DFT results

formula	space group	system	method	result
AgScSe2	I-42d	-	AM05	energy of formation -0.92 eV/atom
Be2ZnHgS4	P-42m	under biaxial strain of -0.5% in the (001) plane	PBEsol	lowest optical phonon at the zone centre (negative if imaginary) 65.67 cm⁻¹; mean electronic relative permittivity 6.626; long-wavelength refractive index (mean over directions) 2.574; birefringence (extraordinary less ordinary index) 0.075